First-principles data

According to DFT (PBE), Ni2CoFe (space group R3m) has a density of states within about 0.2 eV of the Fermi energy of 1.155 states/eV per atom, a spin polarisation of the electronic states near the Fermi level of -73.00 % and a maximum local spin moment of 2.751 μ_B. At the DFT (PBE) level, CeN (space group Fm-3m) shows a density of states within about 0.2 eV of the Fermi energy of 1.201 states/eV per atom and an average Fermi velocity of 2.361 10⁵ m/s. At the rSCAN level, AlTb3 (space group Pm-3m) (+1% uniaxial deformation along [111]) shows a density of states within about 0.2 eV of the Fermi energy of 0.795 states/eV per atom, an average Fermi velocity of 2.217 10⁵ m/s, a spin polarisation of the electronic states near the Fermi level of 6.90 % and a maximum local spin moment of 6.092 μ_B. According to DFT (LDA), Cr2PI (space group Pmn2_1) (+1% uniaxial deformation along [001]) has a density of states within about 0.2 eV of the Fermi energy of 0.665 states/eV per atom and a maximum local spin moment of 3.417 μ_B. According to DFT (PBEsol), InB3N3As (space group P3m1) has a density of states within about 0.2 eV of the Fermi energy of 0.148 states/eV per atom. As measured, PdMn (CuAuI type, P4/mmm) has an ordered moment of 4.4 μB (for Mn, 298 K, neutron diffraction). At the LDA (VWN) level, PdMn (space group R-3m) (remark: not the ground state) shows a density of states within about 0.2 eV of the Fermi energy of 0.769 states/eV per atom, an average Fermi velocity of 4.547 10⁵ m/s, a spin polarisation of the electronic states near the Fermi level of -51.70 % and a maximum local spin moment of 3.758 μ_B. According to DFT (LDA), a 2D form of ordered TiS0.5Se1.5 has a density of states within about 0.2 eV of the Fermi energy of 0.248 states/eV per atom. According to DFT (PBE), TiIrO3 (space group R3c) has a density of states within about 0.2 eV of the Fermi energy of 0.631 states/eV per atom, a spin polarisation of the electronic states near the Fermi level of 68.16 % and a maximum local spin moment of 0.516 μ_B. According to DFT (PBEsol), Ni4CuAl3 (space group P4/mmm) has a density of states within about 0.2 eV of the Fermi energy of 0.504 states/eV per atom. According to DFT (PBEsol), a 2D form of ordered PtS0.5Te0.5 (uniaxial strain εxx = -0.5%, x ∥ shortest lattice vector) has a density of states within about 0.2 eV of the Fermi energy of 0.555 states/eV per atom, an E_strain of 0.118 meV/atom and a 2D uniaxial stress σ (positive in tension) of -0.221 N/m. At the PW91 level, CoIr2Ru3 (space group P-3m1) (uniaxial strain ∥ [0001]: +1.5%, transverse dimensions constant) shows a density of states within about 0.2 eV of the Fermi energy of 1.075 states/eV per atom, a spin polarisation of the electronic states near the Fermi level of -10.20 % and a maximum local spin moment of 1.404 μ_B. According to DFT (PBEsol), B2 GaCo (space group Pm-3m) (uniaxial strain ∥ [111]: +1.6%, transverse dimensions constant) has a density of states within about 0.2 eV of the Fermi energy of 0.628 states/eV per atom, an average Fermi velocity of 2.543 10⁵ m/s, an E_strain of 3.483 meV/atom and a uniaxial tensile stress (negative in compression) of 5.310 GPa.